First-principles data

1. MgTiSi2O7 (C2): LDA (remark: doubtful: it includes the strain energy of another functional's geometry) energy of formation -3.24 eV per atom
2. Ru2MoCrN4 (P-6m2): RPA@r2SCAN energy of formation 0.10 eV per atom
3. BaP3 (P21/c): GGA-PBEsol energy of formation -0.71 eV per atom
4. Rh2GaAs (Pmc21): WC (remark: doubtful: it includes the strain energy of another functional's geometry) energy of formation -0.48 eV per atom
5. Fe2NiIrGe8 (Immm): SevenNet-l3i5 (machine-learned potential) energy of formation -0.06 eV per atom
6. KGa6 (Pm-3m): r²SCAN energy of formation 0.01 eV per atom
7. cubic Pb2ScNbO6 (Fm-3m): MS0 energy of formation -2.40 eV per atom
8. VFeGaC (P-3m1): r²SCAN energy of formation -0.26 eV per atom
9. Rb2KHoF6 (I4/m): SevenNet-l3i5 (machine-learned potential) energy of formation -3.39 eV per atom
10. CsSrCaO6I (R3): SCAN (remark: doubtful: it includes the strain energy of another functional's geometry) energy of formation -1.95 eV per atom
11. MgHg2Zn3Te6 (Pmm2): SCAN (remark: doubtful: it includes the strain energy of another functional's geometry) energy of formation -0.45 eV per atom
12. Ga3N2P (R3): PET-OMat-S (machine-learned potential) energy of formation -0.28 eV per atom